Computed values

Mo(110) with a top layer of composition Mo0.75Co0.25 / GGA-PBEsol (remark: the added element's arrangement is assumed) / d-band center of surface-layer Co relative to the Fermi level: -1.23 eV / d-band center of surface-layer Mo relative to the Fermi level: -0.23 eV